Simulation summary

KHTeO3 (space group P-1) by r2SCAN -> field gradient Vzz (K) 2.80 ×10²¹ V/m², field gradient's asymmetry (K) 0.21, quadrupole coupling size (K) 4.08 MHz, highest NQR line (K) 2.05 MHz, field gradient Vzz (H) 2.76 ×10²¹ V/m², field gradient's asymmetry (H) 0.07